Simulation summary

Q: What does rev-vdW-DF2 give for chlorine replacing sulfur (next to 3 Mo) in ordered Mo₀.₅W₀.₅S₂ [P6̄m2] (1-in-16 doping, with -1% equibiaxial strain parallel to (0001))?
A: The cell parameter a is 3.119 Å, the unit-cell edge length c is 12.47 Å, the mean dopant-site bond length (CN = 3) is 2.515 Å and the ΔV_atom/V_atom is 0.183 %.

Q: What does GGA-PBEsol give for a neutral Sn vacancy in SnGe6Si [P3m1] (32-atom cell, from the pure elements) (remark: doubtful)?
A: The E_form is 1.70 eV.

Q: What does PET-OMat-S (machine-learned potential) give for the (100) surface of MoReNi4 [C2/m] (3.8 Å film)?
A: The surface formation energy is 2.47 J/m2.

Task: estimate the GGA-PBE result for bcc niobium(001) (thickness t = 11.6 Å).
Answer: DOS within ~0.2 eV of E_F 1.321 states/eV per atom

Q: What does HSE give for ordered PbZr₀.₅Ti₀.₅O₃ [P4mm]?
A: The calculated widest band gap in the vicinity of the Fermi level is 3.063 eV and the calculated HOMO-LUMO energy gap ΔE_HL is 3.063 eV.

Q: What does SCAN give for TiAlO₃ (titanium aluminum oxide) [R3c]?
A: The magnetization M is 0.20 μB/atom.

Q: What does LDA give for a 2D sheet of GeSb₂S₂Te₂ [R3m] (thickness 1 layer) (remark: doubtful)?
A: The conduction band minimum below the vacuum level is 5.75 eV.

Task: estimate the LDA result for Ti₃CN₂ [P2₁/m].
Answer: enthalpy of formation -1.80 eV atom⁻¹

Task: estimate the GGA-PBE result for a neutral Sc vacancy in ScN [I4/mmm] (under -3% of biaxial strain in the (001) plane, 32-atom cell).
Answer: average outward displacement of the defect's nearest neighbors 0.111 Å and max. displacement of host atoms 0.156 Å

Q: What does rev-vdW-DF2 give for ordered W₀.₇₅Mo₀.₂₅S₀.₇₅Se₁.₂₅ [P3m1]?
A: The calculated widest band gap in the vicinity of the Fermi level is 0.456 eV and the calculated HOMO-LUMO energy gap ΔE_HL is 0.456 eV.

Task: estimate the LDA result for Al3BP4 [P-43m] (remark: doubtful).
Answer: ⟨ε_∞⟩ 9.588 and mean long-wavelength refractive index 3.096

Task: estimate the optB88-vdW result for a neutral titanium-on-niobium antisite defect (next to 6 Si and 4 Ti) in TiNb₂TaSi₄ (titanium niobium tantalum silicide) [Pmm2] (32-atom host supercell, chemical potentials taken from the elemental phases) (remark: doubtful: it includes the strain energy of another functional's geometry).
Answer: E_form -0.26 eV

Q: What does HSE06@PBE give for a neutral vacant sulfur site (next to 1 Ga and 3 Li) in LiGaS₂ (lithium thiogallate) [Pmn2₁] (simulation box of 32 atoms)?
A: The calculated widest band gap in the vicinity of the Fermi level is 3.128 eV and the calculated HOMO-LUMO energy gap ΔE_HL is 3.128 eV.
In the lab, undoped LiGaS2 (Pna21) shows a band gap of 4.15 eV.

Q: What does GGA-PBE give for monoclinic KH₂N?
A: The calculated energy band gap is 2.08 eV.

Task: estimate the PET-MAD-S 1.6 (machine-learned potential) result for NaAgSc2Te3Se [P4/mmm].
Answer: B_0 62 GPa

Task: estimate the SCAN result for calcium replacing sodium in NaHF₂ (sodium bifluoride) [I4/mcm] (1/8 substitution) (remark: doubtful: it includes the strain energy of another functional's geometry).
Answer: substitution energy 1.20 eV

Task: estimate the r²SCAN result for a neutral vacant oxygen site (site 5 of 5) in Cd₂SiMoO₇ [Cm] (simulation box of 33 atoms).
Answer: calculated widest band gap in the vicinity of the Fermi level 1.354 eV and calculated HOMO-LUMO energy gap ΔE_HL 1.354 eV

Task: estimate the r²SCAN+rVV10 result for a (110) slab of Hf₂Ta₃C₅ (hafnium tantalum carbide) [I4/mmm] (thickness t = 4.5 Å).
Answer: calculated energy band gap 0.00 eV

Q: What does PBE0 give for a neutral aluminum-on-gallium antisite defect in ordered Sc₀.₅Al₀.₂₅Ga₀.₂₅N [P4/mmm] (simulation box of 32 atoms)?
A: The calculated widest band gap in the vicinity of the Fermi level is 2.198 eV and the calculated HOMO-LUMO energy gap ΔE_HL is 2.198 eV.

Task: estimate the r²SCANh result for cubic BaZrO3 [Pm-3m].
Answer: calculated energy band gap 4.63 eV
In experiments on it, the band gap is 5.3 eV (cubic perovskite).

Task: estimate the MACE-MPA-0 (machine-learned potential) result for a neutral vacant molybdenum site (12-fold site) in intermetallic Mo₃Al₈ [C2/m] (33-atom supercell, Al-rich conditions).
Answer: E_form 0.48 eV

Q: What does rev-vdW-DF2 give for a sheet of CdH2O2 [P-3m1] (1 layer)?
A: The VBM depth below vacuum is 4.63 eV.

Task: estimate the GGA-PBEsol result for ordered Mg₀.₅Zn₀.₅Se(112̄0) [R3m] (thickness t = 10.2 Å).
Answer: surface formation energy 0.44 J/m2

Q: What does r²SCAN give for intermetallic Be₂AlNi₃ [P3̄m1]?
A: The DOS within ~0.4 eV of E_F is 0.480 states/eV per atom.